According to r²SCAN, Zr2N2O in #139 has a polycrystalline shear modulus in the Voigt-Reuss-Hill approximation of 40.84 GPa, a Hill Young's modulus EH of 112.8 GPa, a ν_VRH of 0.381, a vL (polycrystal) of 7.087 km/s and a S-wave velocity of the polycrystalline material of 3.111 km/s.
According to r²SCAN, cubic perovskite SnCsCl3 has a polycrystalline shear modulus in the Voigt-Reuss-Hill approximation of 10.95 GPa, a Hill Young's modulus EH of 28.79 GPa, a c11 of 57.37 GPa, a c12 of 10.04 GPa and a c44 of 6.16 GPa.
At the GGA-PBE level, wurtzite CdTe shows a polycrystalline shear modulus in the Voigt-Reuss-Hill approximation of 12.82 GPa, a Hill Young's modulus EH of 34.31 GPa, a c11 of 53.59 GPa, a c12 of 28.93 GPa, a c13 of 23.01 GPa and a c33 of 62.13 GPa. Measurements on CdTe (F-43m) find a shear modulus of 14 GPa (polycrystal, 298 K) and a Young's modulus of 38.4 GPa.
According to SevenNet-0 (machine-learned potential), VWO4 in #65 (remark: doubtful: it relaxed to a cell whose proportions differ from the given one's by over 8%) has a polycrystalline shear modulus in the Voigt-Reuss-Hill approximation of 49.61 GPa, a Hill Young's modulus EH of 136.5 GPa, a ν_VRH of 0.376, a vL (polycrystal) of 5.887 km/s, a S-wave velocity of the polycrystalline material of 2.624 km/s and an elastic Debye temperature θD of 390.8 K.
At the MACE-MPA-0 (machine-learned potential) level, Al4CuNi in #123 shows a polycrystalline shear modulus in the Voigt-Reuss-Hill approximation of 51.27 GPa, a Hill Young's modulus EH of 132.1 GPa, a c11 of 196.8 GPa, a c12 of 38.39 GPa, a c13 of 67.07 GPa and a c33 of 200.4 GPa.
According to MACE-MPA-0 (machine-learned potential), Zn2SbTaAs4 in #25 has a polycrystalline shear modulus in the Voigt-Reuss-Hill approximation of 13.70 GPa, a Hill Young's modulus EH of 38.31 GPa, a ν_VRH of 0.398, a vL (polycrystal) of 3.688 km/s, a S-wave velocity of the polycrystalline material of 1.516 km/s and an elastic Debye temperature θD of 173.5 K.
According to SevenNet-0 (machine-learned potential), bcc Co (remark: doubtful: the cell is unstable against strain in DFT) has a polycrystalline shear modulus in the Voigt-Reuss-Hill approximation of 40.57 GPa, a Hill Young's modulus EH of 104.8 GPa, a c11 of 86.07 GPa, a c12 of 82.34 GPa, a c44 of 126.4 GPa and a ν_VRH of 0.291. Experiment gives Co (P63/mmc) a shear modulus of 76.532 GPa. Experiment gives Co (hcp, P63/mmc) a Young's modulus of 205.94 GPa. Experiment gives Co (hexagonal, P63/mmc) a Poisson's ratio of 0.31.
According to MACE-MPA-0+D3(BJ) (machine-learned potential), Mg4GeSiO8 in #216 (on the lattice of Mg4SnSiO8) has a polycrystalline shear modulus in the Voigt-Reuss-Hill approximation of 92.44 GPa, a Hill Young's modulus EH of 224.1 GPa, a c11 of 226.4 GPa, a c12 of 81.54 GPa, a c44 of 108.8 GPa and a ν_VRH of 0.212.